Simulation summary

At the r2SCAN+rVV10 level, Be-substituted wurtzite Zn₀.₆₇Mg₀.₃₃O (16.7% cation-site substitution) (fully relaxed Zn₂₄Mg₁₆Be₈O₄₈ supercell, one special quasi-random structure) shows a volume per cation of 21.50 Å3, a c/a of 1.590 and a u_avg (wurtzite internal parameter) of 0.3838.
According to r2SCAN+rVV10, zinc- and zirconium-codoped wurtzite AlN, with 12.5% and 12.5% of cation sites occupied, respectively (σ = 0, Al₃₆Zn₆Zr₆N₄₈ SQS (one configuration), lowest path found for P reversal of 48 f.u., no constraint on the path) has a saddle-point volume per cation site of 22.48 Å3, a transition-state c/a ratio of 1.563 and a computed VBM–CBM gap (at the transition state) of 1.9 eV.
According to r2SCAN+rVV10, Pca2₁ ZrO₂ with Ge on 12.5% of the cation sites, clustered on neighbouring sites (fully relaxed Zr₂₈Ge₄O₆₄ supercell) has a volume per cation of 33.52 Å3 and a ⟨δ_polar⟩ of the anions from fluorite sites of 0.201 angstrom.
According to r2SCAN+rVV10, antipolar orthorhombic Pbca ZrO₂ with an aluminum cation fraction of 18.8% and a compensating oxygen-vacancy concentration of 4.69% of O sites (fully relaxed Zr₂₆Al₆O₆₁ supercell, one special quasi-random structure) has a volume per cation of 32.50 Å3.
At the r2SCAN+rVV10 level, Sc-substituted wurtzite GaN (50% cation-site substitution) ((0001) epitaxial film, +1% biaxial strain, alloy modeled by one Ga₂₄Sc₂₄N₄₈ SQS, polarization reversal of 48 formula units along the lowest path found without constraints) shows a saddle-point volume per cation site of 24.95 Å3, a transition-state c/a ratio of 1.445 and a computed VBM–CBM gap (at the transition state) of 2.5 eV.
According to r2SCAN+rVV10, V/N co-substituted polar orthorhombic Hf₀.₅Zr₀.₅O₂, V at 6.25% of the cation sublattice and N at 3.12% of the anion sublattice (fully relaxed Hf₁₅Zr₁₅V₂O₆₂N₂ supercell, one special quasi-random structure) has a volume per cation of 33.41 Å3 and a ⟨δ_polar⟩ of the anions from fluorite sites of 0.268 angstrom.
According to r2SCAN+rVV10, non-polar orthorhombic HfO₂ (space group Pbcn) doped with 6.25 cat.% Si (lattice-matched to the polar phase's (111) plane under +3% biaxial strain, own minimum-energy orientation, cation disorder from a single Hf₃₀Si₂O₆₄ SQS) has a volume per cation of 35.34 Å3 and a σin-plane, mean (+ tensile, − compressive) of 3.4 GPa.
At the r2SCAN+rVV10 level, Pca2₁ HfO₂ with 12.5% La on cation sites, compensated by vacancies on 3.12% of O sites (σ = 0, Hf₂₈La₄O₆₂ SQS (one configuration), lowest path found for P reversal of 32 f.u., no constraint on the path) shows a saddle-point volume per cation site of 34.69 Å3 and a computed VBM–CBM gap (at the transition state) of 3.9 eV.
At the r2SCAN+rVV10 level, tetragonal (P42/nmc) ZrO2 with Ba on 3.12% of the cation sites and compensating vacancies on 1.56% of the O sites (clamped to the polar phase's (001) plane at -3% biaxial strain, in its own lowest orientation, one quasi-random Zr31BaO63 cell) shows a volume per cation of 33.24 Å3 and a σin-plane, mean (+ tensile, − compressive) of -9.3 GPa.
At the r2SCAN+rVV10 level, polar o-HfO₂ (Pca2_1) with a cation sublattice that is 12.5% W and 6.25% vacant, the vacancies compensating the W (σ = 0, Hf₂₆W₄O₆₄ SQS (one configuration), lowest path found for P reversal of 32 f.u., no constraint on the path) (remark: the saddle is unconfirmed) shows a saddle-point volume per cation site of 34.44 Å3 and a computed VBM–CBM gap (at the transition state) of 3.3 eV.
At the r2SCAN+rVV10 level, tetragonal (P42/nmc) Hf0.5Zr0.5O2 with Ge on 6.25% of the cation sites (clamped to the polar phase's (111) plane at +1% biaxial strain, in its own lowest orientation, one quasi-random Hf15Zr15Ge2O64 cell) (remark: the tetragonal cell is distorted, and is tetragonal only on average) shows a volume per cation of 33.49 Å3 and a σin-plane, mean (+ tensile, − compressive) of 0.4 GPa.
According to r2SCAN+rVV10, P42/nmc-phase Hf₀.₅Zr₀.₅O₂ whose cation sites are 6.25% Pb and whose O sites are 3.12% vacant, the vacancies compensating the dopant (fully relaxed Hf₁₅Zr₁₅Pb₂O₆₂ supercell, one special quasi-random structure) (remark: the tetragonal cell is distorted, and is tetragonal only on average) has a volume per cation of 33.94 Å3.